According to HSE06, substitutional lanthanum on the hafnium site in monoclinic hafnia (charge 0, spin 1/2, about C1 symmetry, nucleus: O with 3 Hf at 2.05 to 2.14 Å, 4.93 Å from the atom with the most spin) has an isotropic ¹⁷O hyperfine coupling a of -2.20 MHz, an axial ¹⁷O hyperfine coupling b (A∥ = a + 2b) of -2.60 MHz, a quadrupole coupling eQVzz/h of ¹⁷O of 0.80 MHz, a field-gradient asymmetry η of 0.83, a net spin on the atom (in its Voronoi cell) of 0.014 electrons and a net p spin on the atom (in its PAW sphere) of 0.012 electrons.
According to HSE06, Ga on Si's site next to N on O's site in alpha-quartz SiO2 (space group P3221) (charge +1, spin 1/2, about C1 symmetry, nucleus: O with 1 N at 1.33 Å and 1 Si at 1.73 Å, 1.33 Å from the atom with the most spin) has an isotropic ¹⁷O hyperfine coupling a of -32.7 MHz, an axial ¹⁷O hyperfine coupling b (A∥ = a + 2b) of -49.5 MHz, a quadrupole coupling eQVzz/h of ¹⁷O of -13.1 MHz, a field-gradient asymmetry η of 0.43, a net spin on the atom (in its Voronoi cell) of 0.268 electrons and a net s spin on the atom (in its PAW sphere) of 0.005 electrons.
According to r2SCAN on HSE06 geometries, C on O's site in α-Al2O3 (space group R-3c) (charge 0, spin 1, about C2 symmetry, nucleus: O with 4 Al at 1.85 to 1.98 Å, 2.72 Å from the atom with the most spin, mean of 2 alike) (remark: in a test radical the isotropic part was over 25% off the all-electron value) has an isotropic ¹⁷O hyperfine coupling a of -5.91 MHz and an axial ¹⁷O hyperfine coupling b (A∥ = a + 2b) of -2.98 MHz.
At the PBEsol on HSE06 geometries level, antisite zinc on the gallium sublattice paired with antisite gallium on the zinc sublattice in IGZO (space group P2/m, no. 10) (Ga and Zn ordered in rows, charge +1, spin 1/2, about C1 symmetry, nucleus: O with 1 Ga at 1.95 Å and 2 Zn at 2.04 to 2.07 Å, with the most spin) shows an isotropic ¹⁷O hyperfine coupling a of -16.9 MHz, an axial ¹⁷O hyperfine coupling b (A∥ = a + 2b) of -54.5 MHz, a quadrupole coupling eQVzz/h of ¹⁷O of -3.77 MHz and a net spin on the atom (in its Voronoi cell) of 0.362 electrons.